Simulation summary

FeGa2Rh3 [P4/mmm, tetragonal] | DFT-r2SCAN | electric field gradient V_zz at Fe 0.84 ×10²¹ V/m² | Fe quadrupolar asymmetry parameter η_Q 0.00 | electric field gradient V_zz at Ga -0.96 ×10²¹ V/m² | Ga quadrupolar asymmetry parameter η_Q 0.00 | magnitude of C_Q(Ga) 3.97 MHz | highest nuclear quadrupole resonance frequency of gallium 1.98 MHz
Al3PtRu2 [P4/mmm, tetragonal] | DFT-r2SCAN (remark: metallic, and in good metals electrons carry most of the heat) | κ_e (Wiedemann–Franz, 300 K) 100 W/m·K | Pugh ratio (K/G) 2.00 | longitudinal wave velocity 6.08 km s⁻¹ | shear-wave speed c_s 3.33 km s⁻¹ | mean sound velocity v_m 3.72 km s⁻¹ | T_Debye 464 K | theoretical minimum κ_L 1.2 W/m·K